{"formula": "OH-terminated α-cristobalite SiO₂(101) with 4.9 single Si-OH groups per nm²", "case": "band of the Mo-Cl stretch of Cl bonded to Mo (mixed with the skeletal bend at Mo bonded to Cl and three O; one mode per cell) at the reacting site after the step O-SiMe3* + MoO2Cl2 → O-MoO2Cl* + SiMe3Cl (earlier: SiMe3(NMe2) binds at O-H and loses NMe2 as HNMe2), cell area 1.6 nm²", "xc": "rev-vdW-DF2", "remark": "such values missed their lab check in r2SCAN+rVV10; the product may have lower forms; less sure, as it couples to atoms that were held", "ω_harm [cm-1]": 420}